Relaxed structures from a DFT study of the ligand transfer F* + TiCl4 → Cl* + TiFCl3, which hands Cl to a top Y atom (originally bonded to 8 F) on YF3(010)

They can include metastable forms and reference structures, such as a clean host or a free molecule. Learned potentials proposed many of the starting structures, and made any amorphous part.

A slab (Cl4F108TiY36), relaxed in r2SCAN+rVV10 with the first 36 atoms held:
149
Lattice="13.0249 0 0 4.3416 12.7437 0 0 0 27.5" pbc="T T F"
F 1.567 1.014 6
F 5.909 1.014 6
F 10.25 1.014 6
F 4.946 4.2 6
F 9.287 4.2 6
F 13.629 4.2 6
F 5.909 7.386 6
F 10.25 7.386 6
F 14.592 7.386 6
F 4.946 10.572 6
F 9.287 10.572 6
F 13.629 10.572 6
F 3.89 0.137 7.216
F 8.231 0.137 7.216
F 12.573 0.137 7.216
F 2.623 3.323 7.216
F 6.965 3.323 7.216
F 11.306 3.323 7.216
F 3.889 6.509 7.216
F 8.231 6.509 7.216
F 12.573 6.509 7.216
F 6.965 9.695 7.216
F 11.306 9.695 7.216
F 15.648 9.695 7.216
Y 4.694 2.387 7.258
Y 9.035 2.386 7.258
Y 13.377 2.387 7.258
Y 6.161 5.572 7.258
Y 10.502 5.572 7.258
Y 14.844 5.572 7.258
Y 4.694 8.758 7.258
Y 9.035 8.758 7.258
Y 13.377 8.758 7.258
Y 6.161 11.944 7.258
Y 10.502 11.944 7.258
Y 14.844 11.944 7.258
F 1.623 1.059 8.569
F 5.96 1.056 8.569
F 10.304 1.058 8.569
F 4.893 4.246 8.571
F 9.233 4.246 8.57
F 13.575 4.246 8.57
F 5.961 7.428 8.572
F 10.301 7.429 8.577
F 14.641 7.43 8.573
F 4.895 10.612 8.571
F 9.233 10.614 8.572
F 13.577 10.61 8.573
F 3.823 2.145 9.388
F 8.161 2.141 9.382
F 12.508 2.142 9.388
F 2.692 5.333 9.392
F 7.034 5.329 9.397
F 11.373 5.333 9.399
F 3.82 8.512 9.391
F 8.158 8.512 9.393
F 12.499 8.509 9.402
F 7.031 11.698 9.388
F 11.375 11.693 9.387
F 15.721 11.698 9.385
Y 2.465 0.835 10.681
Y 6.802 0.827 10.673
Y 11.148 0.833 10.678
F 1.795 3.049 10.681
F 10.479 3.045 10.671
F 6.14 3.053 10.683
Y 4.051 4.025 10.685
Y 8.394 4.016 10.68
Y 12.736 4.019 10.682
F 4.724 6.234 10.69
F 9.063 6.233 10.692
F 13.395 6.235 10.695
Y 6.802 7.202 10.688
Y 11.136 7.206 10.709
Y 15.478 7.21 10.691
F 6.14 9.417 10.691
F 10.467 9.411 10.693
F 14.821 9.42 10.686
Y 4.053 10.389 10.682
Y 8.387 10.389 10.681
Y 12.734 10.382 10.692
F 4.718 12.607 10.681
F 9.055 12.602 10.678
F 13.402 12.598 10.681
F 3.824 2.15 11.97
F 8.163 2.128 11.957
F 12.502 2.146 11.978
F 2.683 5.334 11.974
F 7.06 5.338 12
F 11.376 5.316 11.989
F 3.828 8.51 11.977
F 8.169 8.505 11.987
F 12.487 8.513 11.999
F 7.026 11.7 11.973
F 11.365 11.693 11.967
F 15.717 11.697 11.968
F 1.624 1.062 12.792
F 5.959 1.058 12.779
F 10.307 1.059 12.784
F 9.252 4.217 12.783
F 13.573 4.243 12.799
F 4.892 4.266 12.793
F 5.98 7.431 12.812
F 14.638 7.448 12.808
F 4.883 10.618 12.797
F 9.213 10.614 12.796
F 13.576 10.606 12.802
F 10.298 7.402 12.866
F 8.224 0.132 14.124
F 12.585 0.144 14.146
F 3.888 0.153 14.137
Y 8.994 2.348 14.091
Y 4.699 2.396 14.099
Y 13.392 2.388 14.11
F 2.634 3.326 14.137
F 6.93 3.301 14.102
Y 10.539 5.49 14.122
Y 6.179 5.573 14.124
Y 14.847 5.581 14.109
F 3.891 6.507 14.139
F 12.587 6.494 14.147
Y 4.679 8.756 14.113
Y 8.986 8.784 14.124
F 6.949 9.705 14.137
F 11.285 9.71 14.143
Y 6.159 11.95 14.108
Y 14.861 11.946 14.094
Y 10.497 11.952 14.095
F 11.307 3.314 14.177
F 8.29 6.522 14.242
Y 13.362 8.766 14.158
F 15.645 9.691 14.158
F 9.172 4.159 15.307
F 1.576 1.016 15.368
F 5.92 1.023 15.353
F 10.237 1.008 15.353
F 4.961 4.208 15.369
F 13.66 4.186 15.367
F 5.886 7.382 15.368
F 10.422 7.448 15.394
F 14.608 7.384 15.374
F 4.943 10.575 15.364
F 9.275 10.617 15.35
F 13.651 10.625 15.357
Cl 11.253 5.359 17.074
Cl 8.402 8.184 17.135
Cl 12.152 8.903 17.237
Ti 10.514 7.444 17.444
Cl 10.393 7.304 19.619

A slab (Cl4F108TiY36), relaxed in r2SCAN+rVV10 with the first 36 atoms held:
149
Lattice="13.0249 0 0 4.3416 12.7437 0 0 0 27.5" pbc="T T F"
F 1.567 1.014 6
F 5.909 1.014 6
F 10.25 1.014 6
F 4.946 4.2 6
F 9.287 4.2 6
F 13.629 4.2 6
F 5.909 7.386 6
F 10.25 7.386 6
F 14.592 7.386 6
F 4.946 10.572 6
F 9.287 10.572 6
F 13.629 10.572 6
F 3.89 0.137 7.216
F 8.231 0.137 7.216
F 12.573 0.137 7.216
F 2.623 3.323 7.216
F 6.965 3.323 7.216
F 11.306 3.323 7.216
F 3.889 6.509 7.216
F 8.231 6.509 7.216
F 12.573 6.509 7.216
F 6.965 9.695 7.216
F 11.306 9.695 7.216
F 15.648 9.695 7.216
Y 4.694 2.387 7.258
Y 9.035 2.386 7.258
Y 13.377 2.387 7.258
Y 6.161 5.572 7.258
Y 10.502 5.572 7.258
Y 14.844 5.572 7.258
Y 4.694 8.758 7.258
Y 9.035 8.758 7.258
Y 13.377 8.758 7.258
Y 6.161 11.944 7.258
Y 10.502 11.944 7.258
Y 14.844 11.944 7.258
F 1.619 1.059 8.568
F 5.963 1.055 8.569
F 10.306 1.058 8.57
F 4.896 4.247 8.569
F 9.237 4.244 8.572
F 13.571 4.248 8.571
F 5.958 7.427 8.571
F 10.299 7.428 8.583
F 14.64 7.431 8.573
F 4.895 10.611 8.572
F 9.233 10.615 8.568
F 13.578 10.607 8.576
F 3.819 2.144 9.379
F 8.167 2.139 9.385
F 12.506 2.145 9.39
F 2.692 5.333 9.388
F 7.046 5.331 9.389
F 11.368 5.338 9.412
F 3.817 8.511 9.395
F 8.154 8.513 9.382
F 12.497 8.507 9.411
F 7.029 11.701 9.38
F 11.376 11.688 9.391
F 15.719 11.698 9.385
Y 2.461 0.838 10.678
Y 6.806 0.823 10.675
Y 11.147 0.833 10.679
F 6.143 3.045 10.672
F 1.792 3.05 10.683
F 10.482 3.052 10.68
Y 4.056 4.019 10.677
Y 8.396 4.013 10.684
Y 12.731 4.024 10.687
F 4.724 6.232 10.684
F 9.069 6.237 10.72
F 13.392 6.234 10.69
Y 6.802 7.2 10.679
Y 11.138 7.212 10.726
Y 15.47 7.207 10.693
F 6.14 9.417 10.69
F 10.463 9.41 10.7
F 14.818 9.417 10.689
Y 4.048 10.387 10.682
Y 8.383 10.397 10.663
Y 12.738 10.378 10.706
F 4.714 12.606 10.68
F 9.056 12.602 10.67
F 13.403 12.598 10.684
F 3.834 2.137 11.956
F 8.162 2.131 11.963
F 12.502 2.15 11.979
F 2.695 5.326 11.963
F 7.04 5.321 11.973
F 11.375 5.338 12.015
F 3.81 8.506 11.984
F 8.197 8.504 11.954
F 12.478 8.513 12.016
F 7.019 11.699 11.963
F 11.373 11.692 11.976
F 15.708 11.696 11.964
F 1.622 1.061 12.783
F 5.967 1.051 12.784
F 10.308 1.064 12.788
F 4.899 4.247 12.78
F 9.251 4.209 12.802
F 13.57 4.259 12.8
F 5.988 7.446 12.787
F 14.602 7.41 12.809
F 4.871 10.62 12.795
F 9.212 10.642 12.772
F 13.572 10.598 12.819
F 10.339 7.42 12.969
F 8.222 0.141 14.13
F 12.59 0.141 14.14
F 3.886 0.159 14.128
Y 8.999 2.343 14.105
Y 4.706 2.387 14.094
Y 13.396 2.386 14.104
F 2.65 3.303 14.097
F 6.946 3.309 14.121
Y 6.174 5.575 14.101
Y 14.898 5.553 14.096
F 3.945 6.491 14.102
F 8.262 6.496 14.113
Y 4.682 8.754 14.109
Y 8.969 8.819 14.068
F 6.936 9.707 14.096
Y 10.5 11.947 14.107
Y 14.861 11.944 14.097
Y 6.157 11.954 14.102
F 11.324 3.323 14.182
Y 10.511 5.479 14.156
Y 13.373 8.76 14.216
F 11.255 9.707 14.168
F 15.646 9.689 14.172
F 12.527 6.505 14.288
F 14.727 7.337 15.337
F 5.935 7.4 15.349
F 9.208 10.62 15.332
F 1.579 1.018 15.362
F 5.919 1.015 15.36
F 10.248 1.009 15.356
F 9.226 4.139 15.361
F 4.944 4.209 15.351
F 13.725 4.167 15.357
F 4.957 10.571 15.362
F 13.65 10.656 15.368
Cl 9.909 7.385 16.191
F 12.552 8.446 16.382
Cl 11.737 5.094 17.373
Ti 12.084 7.258 17.687
Cl 14.056 7.146 18.617
Cl 10.903 8.09 19.312

A slab (Cl4F108TiY36), relaxed in r2SCAN+rVV10 with the first 36 atoms held:
149
Lattice="13.0249 0 0 4.3416 12.7437 0 0 0 27.5" pbc="T T F"
F 1.567 1.014 6
F 5.909 1.014 6
F 10.25 1.014 6
F 4.946 4.2 6
F 9.287 4.2 6
F 13.629 4.2 6
F 5.909 7.386 6
F 10.25 7.386 6
F 14.592 7.386 6
F 4.946 10.572 6
F 9.287 10.572 6
F 13.629 10.572 6
F 3.89 0.137 7.216
F 8.231 0.137 7.216
F 12.573 0.137 7.216
F 2.623 3.323 7.216
F 6.965 3.323 7.216
F 11.306 3.323 7.216
F 3.889 6.509 7.216
F 8.231 6.509 7.216
F 12.573 6.509 7.216
F 6.965 9.695 7.216
F 11.306 9.695 7.216
F 15.648 9.695 7.216
Y 4.694 2.387 7.258
Y 9.035 2.386 7.258
Y 13.377 2.387 7.258
Y 6.161 5.572 7.258
Y 10.502 5.572 7.258
Y 14.844 5.572 7.258
Y 4.694 8.758 7.258
Y 9.035 8.758 7.258
Y 13.377 8.758 7.258
Y 6.161 11.944 7.258
Y 10.502 11.944 7.258
Y 14.844 11.944 7.258
F 1.616 1.06 8.569
F 5.967 1.063 8.572
F 10.299 1.059 8.573
F 4.897 4.245 8.572
F 9.239 4.24 8.585
F 13.578 4.242 8.57
F 5.963 7.422 8.574
F 10.304 7.43 8.568
F 14.64 7.424 8.572
F 4.892 10.615 8.566
F 9.234 10.613 8.57
F 13.573 10.618 8.57
F 3.822 2.144 9.387
F 12.49 2.146 9.388
F 8.172 2.151 9.418
F 2.694 5.325 9.392
F 7.042 5.318 9.411
F 11.382 5.329 9.383
F 3.817 8.507 9.378
F 8.167 8.504 9.394
F 12.505 8.518 9.383
F 7.034 11.699 9.381
F 11.373 11.704 9.392
F 15.713 11.7 9.382
Y 2.458 0.832 10.676
Y 6.806 0.841 10.691
Y 11.139 0.83 10.687
F 1.791 3.047 10.682
F 6.145 3.049 10.69
F 10.469 3.054 10.722
Y 4.064 4.019 10.688
Y 8.402 4.02 10.735
Y 12.735 4.016 10.678
F 4.723 6.227 10.685
F 9.07 6.225 10.701
F 13.395 6.231 10.689
Y 2.463 7.199 10.682
Y 6.804 7.192 10.697
Y 11.15 7.213 10.665
F 6.136 9.41 10.674
F 10.481 9.424 10.676
F 14.82 9.413 10.676
Y 4.05 10.385 10.667
Y 8.388 10.387 10.68
Y 12.733 10.396 10.683
F 4.711 12.605 10.673
F 9.062 12.604 10.687
F 13.396 12.611 10.682
F 3.822 2.137 11.961
F 12.499 2.137 11.971
F 8.154 2.156 12.032
F 2.703 5.319 11.982
F 7.057 5.329 12.017
F 11.338 5.324 11.955
F 3.833 8.501 11.956
F 8.155 8.513 11.982
F 12.512 8.512 11.967
F 7.021 11.694 11.958
F 11.376 11.71 11.98
F 15.713 11.684 11.955
F 10.287 1.023 12.802
F 1.621 1.07 12.779
F 5.972 1.079 12.808
F 4.928 4.222 12.802
F 13.55 4.261 12.786
F 5.971 7.411 12.811
F 14.66 7.427 12.792
F 10.306 7.457 12.774
F 4.884 10.612 12.771
F 9.233 10.612 12.789
F 13.577 10.613 12.79
F 9.199 4.234 12.981
F 3.859 0.119 14.102
F 12.606 0.117 14.086
Y 4.629 2.364 14.097
Y 13.355 2.389 14.099
F 2.567 3.303 14.101
F 11.276 3.317 14.113
Y 10.564 5.636 14.067
Y 14.856 5.566 14.107
F 12.597 6.52 14.098
Y 4.693 8.764 14.086
Y 9.021 8.769 14.113
Y 13.378 8.76 14.104
F 6.956 9.721 14.137
F 11.317 9.723 14.138
F 15.643 9.666 14.119
Y 10.495 11.942 14.107
Y 14.89 11.9 14.099
Y 6.139 11.95 14.09
F 8.243 0.109 14.177
Y 9.031 2.285 14.196
Y 6.151 5.574 14.19
F 3.897 6.509 14.165
F 8.263 6.503 14.201
F 7.021 3.408 14.299
F 10.385 0.946 15.346
F 5.817 0.988 15.348
F 4.805 4.164 15.325
F 13.604 4.213 15.347
F 10.321 7.446 15.324
F 4.906 10.584 15.341
F 1.554 1.023 15.352
F 14.578 7.374 15.363
F 5.903 7.466 15.357
F 9.283 10.572 15.365
F 13.66 10.552 15.369
Cl 9.696 4.254 16.244
F 8.065 2.006 16.348
Cl 6.854 5.381 17.194
Ti 7.649 3.322 17.55
Cl 5.787 2.409 18.233
Cl 8.847 3.257 19.357

A slab (Cl4F108TiY36), relaxed in r2SCAN+rVV10 with the first 36 atoms held:
149
Lattice="13.0249 0 0 4.3416 12.7437 0 0 0 27.5" pbc="T T F"
F 1.567 1.014 6
F 5.909 1.014 6
F 10.25 1.014 6
F 4.946 4.2 6
F 9.287 4.2 6
F 13.629 4.2 6
F 5.909 7.386 6
F 10.25 7.386 6
F 14.592 7.386 6
F 4.946 10.572 6
F 9.287 10.572 6
F 13.629 10.572 6
F 3.89 0.137 7.216
F 8.231 0.137 7.216
F 12.573 0.137 7.216
F 2.623 3.323 7.216
F 6.965 3.323 7.216
F 11.306 3.323 7.216
F 3.889 6.509 7.216
F 8.231 6.509 7.216
F 12.573 6.509 7.216
F 6.965 9.695 7.216
F 11.306 9.695 7.216
F 15.648 9.695 7.216
Y 4.694 2.387 7.258
Y 9.035 2.386 7.258
Y 13.377 2.387 7.258
Y 6.161 5.572 7.258
Y 10.502 5.572 7.258
Y 14.844 5.572 7.258
Y 4.694 8.758 7.258
Y 9.035 8.758 7.258
Y 13.377 8.758 7.258
Y 6.161 11.944 7.258
Y 10.502 11.944 7.258
Y 14.844 11.944 7.258
F 1.622 1.058 8.569
F 5.96 1.056 8.569
F 10.304 1.058 8.569
F 4.894 4.246 8.571
F 9.233 4.246 8.57
F 13.575 4.246 8.57
F 5.961 7.428 8.572
F 10.301 7.429 8.577
F 14.641 7.43 8.573
F 4.895 10.613 8.572
F 9.233 10.614 8.572
F 13.577 10.611 8.573
F 3.823 2.145 9.388
F 8.161 2.14 9.382
F 12.508 2.142 9.388
F 2.692 5.333 9.392
F 7.034 5.329 9.397
F 11.373 5.333 9.399
F 3.82 8.512 9.392
F 8.158 8.511 9.393
F 12.499 8.51 9.402
F 7.031 11.698 9.388
F 11.375 11.693 9.387
F 15.72 11.698 9.385
Y 2.464 0.835 10.681
Y 6.802 0.827 10.673
Y 11.148 0.833 10.678
F 1.795 3.048 10.682
F 10.479 3.044 10.671
F 6.14 3.053 10.683
Y 4.051 4.025 10.685
Y 8.394 4.016 10.68
Y 12.736 4.019 10.682
F 4.724 6.234 10.691
F 9.063 6.233 10.692
F 13.395 6.235 10.695
Y 6.802 7.203 10.689
Y 11.136 7.206 10.71
Y 15.477 7.21 10.691
F 6.14 9.417 10.691
F 10.467 9.411 10.693
F 14.821 9.42 10.686
Y 4.053 10.389 10.682
Y 8.387 10.389 10.682
Y 12.734 10.382 10.692
F 4.718 12.607 10.681
F 9.055 12.602 10.679
F 13.402 12.598 10.681
F 3.825 2.15 11.97
F 8.163 2.129 11.958
F 12.501 2.146 11.978
F 2.683 5.334 11.974
F 7.06 5.338 12
F 11.376 5.315 11.989
F 3.828 8.51 11.977
F 8.17 8.504 11.987
F 12.487 8.513 12
F 7.026 11.7 11.973
F 11.365 11.692 11.967
F 15.717 11.698 11.968
F 1.624 1.062 12.792
F 5.959 1.058 12.779
F 10.307 1.059 12.785
F 9.251 4.217 12.783
F 13.573 4.243 12.799
F 4.892 4.267 12.794
F 5.98 7.431 12.812
F 14.638 7.449 12.808
F 4.883 10.618 12.798
F 9.213 10.614 12.796
F 13.576 10.605 12.803
F 10.298 7.402 12.866
F 8.224 0.132 14.124
F 12.585 0.144 14.146
F 3.888 0.152 14.138
Y 8.994 2.348 14.091
Y 4.699 2.396 14.099
Y 13.392 2.388 14.111
F 2.634 3.325 14.137
F 6.93 3.301 14.102
Y 10.539 5.49 14.122
Y 6.179 5.573 14.124
Y 14.847 5.581 14.109
F 3.891 6.507 14.14
F 12.587 6.494 14.147
Y 4.679 8.756 14.113
Y 8.986 8.784 14.125
F 6.949 9.705 14.137
F 11.284 9.71 14.144
Y 6.159 11.949 14.109
Y 14.861 11.946 14.095
Y 10.497 11.953 14.095
F 11.307 3.314 14.177
F 8.29 6.522 14.242
Y 13.361 8.766 14.159
F 15.645 9.691 14.159
F 9.171 4.159 15.307
F 1.577 1.017 15.368
F 5.92 1.023 15.354
F 10.237 1.008 15.353
F 4.96 4.208 15.369
F 13.66 4.186 15.368
F 5.886 7.382 15.368
F 10.422 7.447 15.394
F 14.609 7.383 15.374
F 4.944 10.574 15.365
F 9.275 10.617 15.351
F 13.651 10.625 15.358
Cl 11.252 5.359 17.075
Cl 8.403 8.186 17.132
Cl 12.154 8.9 17.237
Ti 10.513 7.444 17.444
Cl 10.389 7.305 19.619

A slab (Cl4F108TiY36), relaxed in r2SCAN+rVV10 with the first 36 atoms held:
149
Lattice="13.0249 0 0 4.3416 12.7437 0 0 0 27.5" pbc="T T F"
F 1.567 1.014 6
F 5.909 1.014 6
F 10.25 1.014 6
F 4.946 4.2 6
F 9.287 4.2 6
F 13.629 4.2 6
F 5.909 7.386 6
F 10.25 7.386 6
F 14.592 7.386 6
F 4.946 10.572 6
F 9.287 10.572 6
F 13.629 10.572 6
F 3.89 0.137 7.216
F 8.231 0.137 7.216
F 12.573 0.137 7.216
F 2.623 3.323 7.216
F 6.965 3.323 7.216
F 11.306 3.323 7.216
F 3.889 6.509 7.216
F 8.231 6.509 7.216
F 12.573 6.509 7.216
F 6.965 9.695 7.216
F 11.306 9.695 7.216
F 15.648 9.695 7.216
Y 4.694 2.387 7.258
Y 9.035 2.386 7.258
Y 13.377 2.387 7.258
Y 6.161 5.572 7.258
Y 10.502 5.572 7.258
Y 14.844 5.572 7.258
Y 4.694 8.758 7.258
Y 9.035 8.758 7.258
Y 13.377 8.758 7.258
Y 6.161 11.944 7.258
Y 10.502 11.944 7.258
Y 14.844 11.944 7.258
F 1.619 1.059 8.569
F 5.963 1.055 8.569
F 10.305 1.058 8.57
F 4.896 4.247 8.57
F 9.237 4.244 8.572
F 13.572 4.248 8.571
F 5.959 7.427 8.571
F 10.299 7.428 8.582
F 14.639 7.431 8.574
F 4.895 10.611 8.572
F 9.233 10.615 8.568
F 13.578 10.608 8.576
F 3.819 2.144 9.381
F 8.166 2.138 9.385
F 12.506 2.144 9.389
F 2.691 5.333 9.39
F 7.046 5.331 9.389
F 11.369 5.338 9.409
F 3.818 8.51 9.395
F 8.155 8.513 9.383
F 12.497 8.508 9.409
F 7.029 11.701 9.381
F 11.375 11.689 9.392
F 15.72 11.698 9.385
Y 2.462 0.837 10.678
Y 6.805 0.823 10.676
Y 11.148 0.833 10.678
F 1.793 3.05 10.682
F 6.142 3.045 10.672
F 10.482 3.051 10.679
Y 4.055 4.02 10.678
Y 8.394 4.012 10.683
Y 12.732 4.023 10.684
F 4.724 6.232 10.685
F 9.069 6.236 10.719
F 13.392 6.235 10.691
Y 6.802 7.2 10.68
Y 11.138 7.212 10.722
Y 15.471 7.207 10.694
F 6.14 9.416 10.691
F 10.464 9.41 10.7
F 14.818 9.417 10.689
Y 4.048 10.387 10.682
Y 8.383 10.396 10.665
Y 12.737 10.379 10.706
F 4.715 12.605 10.679
F 9.055 12.603 10.672
F 13.402 12.598 10.684
F 3.831 2.139 11.959
F 8.16 2.131 11.964
F 12.505 2.148 11.976
F 2.694 5.327 11.966
F 7.039 5.321 11.973
F 11.374 5.335 12.007
F 3.81 8.507 11.985
F 8.196 8.504 11.958
F 12.48 8.513 12.014
F 7.019 11.699 11.963
F 11.371 11.693 11.977
F 15.709 11.696 11.964
F 1.624 1.06 12.784
F 5.965 1.054 12.785
F 10.307 1.064 12.786
F 4.899 4.246 12.783
F 9.247 4.208 12.8
F 13.57 4.257 12.797
F 5.985 7.445 12.788
F 14.605 7.414 12.812
F 4.872 10.618 12.795
F 9.21 10.641 12.776
F 13.572 10.6 12.817
F 10.339 7.42 12.962
F 8.219 0.147 14.131
F 12.592 0.139 14.14
F 3.887 0.156 14.129
Y 9 2.344 14.107
Y 4.704 2.389 14.097
Y 13.398 2.385 14.103
F 2.644 3.305 14.105
F 6.949 3.314 14.128
Y 10.515 5.477 14.141
Y 6.173 5.575 14.102
Y 14.887 5.557 14.1
F 3.938 6.492 14.107
F 8.262 6.496 14.113
Y 4.681 8.754 14.11
Y 8.974 8.816 14.073
F 6.939 9.706 14.1
Y 10.497 11.949 14.108
Y 14.862 11.945 14.095
Y 6.157 11.951 14.102
F 11.325 3.322 14.172
Y 13.372 8.763 14.213
F 11.252 9.704 14.163
F 15.645 9.689 14.175
F 12.532 6.5 14.274
F 14.715 7.338 15.345
F 5.935 7.399 15.349
F 9.214 10.617 15.337
F 1.579 1.015 15.362
F 5.917 1.018 15.36
F 10.25 1.009 15.354
F 9.246 4.14 15.363
F 4.946 4.208 15.353
F 13.703 4.169 15.357
F 4.957 10.57 15.362
F 13.648 10.663 15.364
Cl 9.931 7.351 16.185
F 12.542 8.48 16.369
Cl 11.856 5.183 17.523
Ti 12.092 7.364 17.742
Cl 14.045 7.41 18.717
Cl 10.827 8.225 19.289

A slab (Cl4F108TiY36), relaxed in r2SCAN+rVV10 with the first 36 atoms held:
149
Lattice="13.0249 0 0 4.3416 12.7437 0 0 0 27.5" pbc="T T F"
F 1.567 1.014 6
F 5.909 1.014 6
F 10.25 1.014 6
F 4.946 4.2 6
F 9.287 4.2 6
F 13.629 4.2 6
F 5.909 7.386 6
F 10.25 7.386 6
F 14.592 7.386 6
F 4.946 10.572 6
F 9.287 10.572 6
F 13.629 10.572 6
F 3.89 0.137 7.216
F 8.231 0.137 7.216
F 12.573 0.137 7.216
F 2.623 3.323 7.216
F 6.965 3.323 7.216
F 11.306 3.323 7.216
F 3.889 6.509 7.216
F 8.231 6.509 7.216
F 12.573 6.509 7.216
F 6.965 9.695 7.216
F 11.306 9.695 7.216
F 15.648 9.695 7.216
Y 4.694 2.387 7.258
Y 9.035 2.386 7.258
Y 13.377 2.387 7.258
Y 6.161 5.572 7.258
Y 10.502 5.572 7.258
Y 14.844 5.572 7.258
Y 4.694 8.758 7.258
Y 9.035 8.758 7.258
Y 13.377 8.758 7.258
Y 6.161 11.944 7.258
Y 10.502 11.944 7.258
Y 14.844 11.944 7.258
F 1.619 1.059 8.569
F 5.963 1.055 8.568
F 10.307 1.059 8.569
F 4.897 4.246 8.57
F 9.238 4.244 8.573
F 13.57 4.249 8.572
F 5.958 7.427 8.57
F 10.298 7.426 8.585
F 14.641 7.431 8.572
F 4.895 10.612 8.572
F 9.232 10.615 8.568
F 13.578 10.607 8.575
F 3.818 2.144 9.38
F 8.166 2.139 9.384
F 12.508 2.147 9.392
F 2.692 5.331 9.387
F 7.047 5.33 9.389
F 11.365 5.339 9.418
F 3.819 8.512 9.393
F 8.153 8.513 9.381
F 12.497 8.505 9.412
F 7.028 11.702 9.382
F 11.375 11.687 9.389
F 15.72 11.698 9.384
Y 2.46 0.839 10.679
Y 6.807 0.821 10.674
Y 11.149 0.835 10.677
F 6.142 3.042 10.674
F 1.793 3.052 10.687
F 10.484 3.052 10.681
Y 4.057 4.019 10.677
Y 8.399 4.013 10.687
Y 12.729 4.029 10.691
F 4.723 6.233 10.681
F 9.068 6.238 10.722
F 13.393 6.237 10.691
Y 6.802 7.199 10.678
Y 11.134 7.208 10.735
Y 15.475 7.206 10.688
F 6.141 9.417 10.691
F 10.463 9.407 10.698
F 14.819 9.416 10.688
Y 4.05 10.389 10.682
Y 8.383 10.396 10.663
Y 12.737 10.378 10.699
F 4.715 12.608 10.68
F 9.057 12.6 10.669
F 13.404 12.596 10.679
F 3.836 2.136 11.956
F 8.164 2.125 11.957
F 12.504 2.154 11.98
F 2.694 5.327 11.962
F 7.037 5.319 11.971
F 11.382 5.342 12.031
F 3.814 8.507 11.982
F 8.196 8.503 11.953
F 12.478 8.518 12.019
F 7.024 11.701 11.966
F 11.376 11.686 11.975
F 15.711 11.696 11.962
F 5.965 1.041 12.781
F 1.62 1.065 12.785
F 10.307 1.058 12.783
F 9.251 4.209 12.802
F 4.892 4.252 12.78
F 13.567 4.27 12.807
F 5.989 7.443 12.787
F 14.61 7.413 12.801
F 4.873 10.624 12.793
F 9.223 10.632 12.772
F 13.576 10.598 12.812
F 10.335 7.419 12.981
F 8.222 0.132 14.126
F 12.589 0.143 14.142
F 3.885 0.159 14.129
Y 8.993 2.34 14.098
Y 4.709 2.386 14.091
Y 13.389 2.393 14.108
F 2.652 3.307 14.098
F 6.927 3.292 14.097
Y 6.181 5.57 14.101
Y 14.91 5.556 14.097
F 3.949 6.492 14.105
F 8.26 6.498 14.112
Y 4.689 8.756 14.106
Y 8.963 8.812 14.068
F 6.932 9.708 14.09
Y 10.5 11.943 14.109
Y 14.864 11.948 14.092
Y 6.155 11.959 14.102
F 11.301 3.301 14.175
Y 10.508 5.471 14.197
Y 13.386 8.764 14.19
F 11.272 9.69 14.205
F 15.65 9.694 14.165
F 12.519 6.594 14.297
F 9.155 4.13 15.346
F 13.727 4.178 15.35
F 5.939 7.4 15.346
F 14.733 7.354 15.325
F 9.202 10.621 15.324
F 1.574 1.023 15.363
F 5.921 1.01 15.358
F 10.241 1 15.354
F 4.952 4.206 15.353
F 4.958 10.572 15.361
F 13.649 10.649 15.36
Cl 9.844 7.436 16.242
F 11.48 5.191 16.349
Cl 12.683 8.568 17.2
Ti 11.894 6.506 17.551
Cl 13.759 5.597 18.232
Cl 10.694 6.436 19.356
